Calculations on the 119Sn Mössbauer spectrum of InSnAsSe [P3m1] with r2SCAN+rVV10 yield a Sn Mössbauer isomer shift with respect to CaSnO3 or SnO2 of 1.84 mm/s, a ΔEQ(Sn) of 0.33 mm/s, a Sn-site Vzz of -4.04 ×10²¹ V/m² and an EFG asymmetry parameter η at the Sn site of 0.00.

Calculations on the 119Sn Mössbauer spectrum of Ca2SnSbN [P4/mmm] with r²SCAN yield a Sn Mössbauer isomer shift with respect to CaSnO3 or SnO2 of 2.60 mm/s, a ΔEQ(Sn) of 0.44 mm/s, a Sn-site Vzz of -5.29 ×10²¹ V/m² and an EFG asymmetry parameter η at the Sn site of 0.00.

Calculations on the 119Sn Mössbauer spectrum of K2SnCl4 (potassium tetrachlorostannate(II)) [Cmmm] with r2SCAN+rVV10 yield a Sn Mössbauer isomer shift with respect to CaSnO3 or SnO2 of 4.38 mm/s, a ΔEQ(Sn) of -0.27 mm/s, a Sn-site Vzz of 3.07 ×10²¹ V/m² and an EFG asymmetry parameter η at the Sn site of 0.56.

With r2SCAN+rVV10, we obtain for the 119Sn Mössbauer spectrum of In7SnBi2 [P-1] a Sn Mössbauer isomer shift with respect to CaSnO3 or SnO2 of 2.74 mm/s, a ΔEQ(Sn) of 0.53 mm/s, a Sn-site Vzz of -5.90 ×10²¹ V/m² and an EFG asymmetry parameter η at the Sn site of 0.74.

With r²SCAN, we obtain for the 119Sn Mössbauer spectrum of La2Zn7Sn [P-4m2] a Sn Mössbauer isomer shift with respect to CaSnO3 or SnO2 of 1.82 mm/s, a ΔEQ(Sn) of 0.99 mm/s, a Sn-site Vzz of -12.0 ×10²¹ V/m² and an EFG asymmetry parameter η at the Sn site of 0.00.

With r2SCAN+rVV10, we obtain for the 119Sn Mössbauer spectrum of La4SnTe2S [Imma] a Sn Mössbauer isomer shift with respect to CaSnO3 or SnO2 of 1.99 mm/s, a ΔEQ(Sn) of 0.12 mm/s, a Sn-site Vzz of -1.43 ×10²¹ V/m² and an EFG asymmetry parameter η at the Sn site of 0.47.

Calculations on the 119Sn Mössbauer spectrum of Sc6Sn2CN [P4/mmm] with r²SCAN yield a Sn Mössbauer isomer shift with respect to CaSnO3 or SnO2 of 1.59 mm/s, a ΔEQ(Sn) of 0.01 mm/s, a Sn-site Vzz of -0.09 ×10²¹ V/m² and an EFG asymmetry parameter η at the Sn site of 0.00.

With r²SCAN, we obtain for the 119Sn Mössbauer spectrum of Ti3MoSn2 [Cmmm] a Sn Mössbauer isomer shift with respect to CaSnO3 or SnO2 of 1.61 mm/s, a ΔEQ(Sn) of 0.42 mm/s, a Sn-site Vzz of -4.78 ×10²¹ V/m² and an EFG asymmetry parameter η at the Sn site of 0.62.

With r2SCAN+rVV10, we obtain for the 119Sn Mössbauer spectrum of Tl2SnAs2O6 [P-3m1] a Sn Mössbauer isomer shift with respect to CaSnO3 or SnO2 of 0.14 mm/s, a ΔEQ(Sn) of -0.13 mm/s, a Sn-site Vzz of 1.52 ×10²¹ V/m² and an EFG asymmetry parameter η at the Sn site of 0.00.

With r²SCAN, we obtain for the 119Sn Mössbauer spectrum of Rh2Zn3Sn2 [P63/mmc] a Sn Mössbauer isomer shift with respect to CaSnO3 or SnO2 of 1.73 mm/s, a ΔEQ(Sn) of 0.18 mm/s, a Sn-site Vzz of -2.16 ×10²¹ V/m² and an EFG asymmetry parameter η at the Sn site of 0.00.

With r²SCAN, we obtain for the 119Sn Mössbauer spectrum of V8Sn [I4/mmm] a Sn Mössbauer isomer shift with respect to CaSnO3 or SnO2 of 1.54 mm/s, a ΔEQ(Sn) of -0.69 mm/s, a Sn-site Vzz of 8.32 ×10²¹ V/m² and an EFG asymmetry parameter η at the Sn site of 0.03.

Calculations on the 119Sn Mössbauer spectrum of Sr2GaSnP [P21/m] with r2SCAN+rVV10 yield a Sn Mössbauer isomer shift with respect to CaSnO3 or SnO2 of 1.96 mm/s, a ΔEQ(Sn) of -0.61 mm/s, a Sn-site Vzz of 6.45 ×10²¹ V/m² and an EFG asymmetry parameter η at the Sn site of 0.93.

Calculations on the 119Sn Mössbauer spectrum of Sc4SnSiC2 [P-6m2] with r²SCAN yield a Sn Mössbauer isomer shift with respect to CaSnO3 or SnO2 of 2.25 mm/s, a ΔEQ(Sn) of 3.20 mm/s, a Sn-site Vzz of -38.6 ×10²¹ V/m² and an EFG asymmetry parameter η at the Sn site of 0.00.

With r2SCAN+rVV10, we obtain for the 119Sn Mössbauer spectrum of Mn2SnSe4 [Pnma] a Sn Mössbauer isomer shift with respect to CaSnO3 or SnO2 of 1.63 mm/s, a ΔEQ(Sn) of 0.21 mm/s, a Sn-site Vzz of -2.33 ×10²¹ V/m² and an EFG asymmetry parameter η at the Sn site of 0.70.

Calculations on the 119Sn Mössbauer spectrum of MnSnTeO6 [P-31c] with r²SCAN yield a Sn Mössbauer isomer shift with respect to CaSnO3 or SnO2 of 0.16 mm/s, a ΔEQ(Sn) of -0.63 mm/s, a Sn-site Vzz of 7.55 ×10²¹ V/m² and an EFG asymmetry parameter η at the Sn site of 0.00.

Calculations on the 119Sn Mössbauer spectrum of SrIrInSn [R3m] with r²SCAN yield a Sn Mössbauer isomer shift with respect to CaSnO3 or SnO2 of 1.79 mm/s, a ΔEQ(Sn) of -1.65 mm/s, a Sn-site Vzz of 19.9 ×10²¹ V/m² and an EFG asymmetry parameter η at the Sn site of 0.00.

With r²SCAN, we obtain for the 119Sn Mössbauer spectrum of SrSn2F6 [C2/c] a Sn Mössbauer isomer shift with respect to CaSnO3 or SnO2 of 3.24 mm/s, a ΔEQ(Sn) of 2.06 mm/s, a Sn-site Vzz of -24.8 ×10²¹ V/m² and an EFG asymmetry parameter η at the Sn site of 0.11.

With r2SCAN+rVV10, we obtain for the 119Sn Mössbauer spectrum of SrSnSe3 [Pnma] a Sn Mössbauer isomer shift with respect to CaSnO3 or SnO2 of 1.52 mm/s, a ΔEQ(Sn) of 0.39 mm/s, a Sn-site Vzz of -4.37 ×10²¹ V/m² and an EFG asymmetry parameter η at the Sn site of 0.64.

With r²SCAN, we obtain for the 119Sn Mössbauer spectrum of BaSrHfSnO6 [F-43m] a Sn Mössbauer isomer shift with respect to CaSnO3 or SnO2 of 0.01 mm/s and a ΔEQ(Sn) of 0.00 mm/s.

With r²SCAN, we obtain for the 119Sn Mössbauer spectrum of Rh3PtSn [P-1] a Sn Mössbauer isomer shift with respect to CaSnO3 or SnO2 of 1.35 mm/s, a ΔEQ(Sn) of 0.59 mm/s, a Sn-site Vzz of 6.24 ×10²¹ V/m² and an EFG asymmetry parameter η at the Sn site of 0.98.

Calculations on the 119Sn Mössbauer spectrum of AgMnSnTe3 [P21/m] with r2SCAN+rVV10 yield a Sn Mössbauer isomer shift with respect to CaSnO3 or SnO2 of 3.39 mm/s, a ΔEQ(Sn) of -0.39 mm/s, a Sn-site Vzz of 4.68 ×10²¹ V/m² and an EFG asymmetry parameter η at the Sn site of 0.22.

With r²SCAN, we obtain for the 119Sn Mössbauer spectrum of Y2Pd4SnGe3 [P-4m2] a Sn Mössbauer isomer shift with respect to CaSnO3 or SnO2 of 1.74 mm/s, a ΔEQ(Sn) of 1.10 mm/s, a Sn-site Vzz of -13.3 ×10²¹ V/m² and an EFG asymmetry parameter η at the Sn site of 0.00.

With r2SCAN+rVV10, we obtain for the 119Sn Mössbauer spectrum of Ag3SnTe3 [R-3] a Sn Mössbauer isomer shift with respect to CaSnO3 or SnO2 of 2.97 mm/s, a ΔEQ(Sn) of -0.17 mm/s, a Sn-site Vzz of 2.03 ×10²¹ V/m² and an EFG asymmetry parameter η at the Sn site of 0.00.

With r²SCAN, we obtain for the 119Sn Mössbauer spectrum of SrAl2SnSi [P3m1] a Sn Mössbauer isomer shift with respect to CaSnO3 or SnO2 of 1.86 mm/s, a ΔEQ(Sn) of -0.14 mm/s, a Sn-site Vzz of 1.71 ×10²¹ V/m² and an EFG asymmetry parameter η at the Sn site of 0.00.

With r²SCAN, we obtain for the 119Sn Mössbauer spectrum of TlCu2SnF8 [P-1] a Sn Mössbauer isomer shift with respect to CaSnO3 or SnO2 of -0.17 mm/s, a ΔEQ(Sn) of 0.33 mm/s, a Sn-site Vzz of -3.80 ×10²¹ V/m² and an EFG asymmetry parameter η at the Sn site of 0.62.

With r²SCAN, we obtain for the 119Sn Mössbauer spectrum of RuSn2 [I4/mcm] a Sn Mössbauer isomer shift with respect to CaSnO3 or SnO2 of 1.93 mm/s, a ΔEQ(Sn) of 1.00 mm/s, a Sn-site Vzz of -11.9 ×10²¹ V/m² and an EFG asymmetry parameter η at the Sn site of 0.30.

With r²SCAN, we obtain for the 119Sn Mössbauer spectrum of Y4Ga12Sn [Im-3m] a Sn Mössbauer isomer shift with respect to CaSnO3 or SnO2 of 2.12 mm/s and a ΔEQ(Sn) of 0.00 mm/s.

Calculations on the 119Sn Mössbauer spectrum of stannite-type Cu2HgSnS4 with r²SCAN yield a Sn Mössbauer isomer shift with respect to CaSnO3 or SnO2 of 1.66 mm/s, a ΔEQ(Sn) of 0.20 mm/s, a Sn-site Vzz of -2.47 ×10²¹ V/m² and an EFG asymmetry parameter η at the Sn site of 0.00.

With r²SCAN, we obtain for the 119Sn Mössbauer spectrum of Fe5Sn(PO4)6 [R3] a Sn Mössbauer isomer shift with respect to CaSnO3 or SnO2 of -0.24 mm/s, a ΔEQ(Sn) of -0.22 mm/s, a Sn-site Vzz of 2.58 ×10²¹ V/m² and an EFG asymmetry parameter η at the Sn site of 0.17.

Calculations on the 119Sn Mössbauer spectrum of Mg14NiSn [Amm2] with r²SCAN yield a Sn Mössbauer isomer shift with respect to CaSnO3 or SnO2 of 2.19 mm/s, a ΔEQ(Sn) of -0.50 mm/s, a Sn-site Vzz of 5.94 ×10²¹ V/m² and an EFG asymmetry parameter η at the Sn site of 0.22.

With r2SCAN+rVV10, we obtain for the 119Sn Mössbauer spectrum of SnSb4Se7 [P21/m] a Sn Mössbauer isomer shift with respect to CaSnO3 or SnO2 of 3.50 mm/s, a ΔEQ(Sn) of 0.71 mm/s, a Sn-site Vzz of -8.60 ×10²¹ V/m² and an EFG asymmetry parameter η at the Sn site of 0.10.

With r²SCAN, we obtain for the 119Sn Mössbauer spectrum of Tl2Cr2SnS6 [P-31m] a Sn Mössbauer isomer shift with respect to CaSnO3 or SnO2 of 1.27 mm/s, a ΔEQ(Sn) of -0.21 mm/s, a Sn-site Vzz of 2.50 ×10²¹ V/m² and an EFG asymmetry parameter η at the Sn site of 0.24.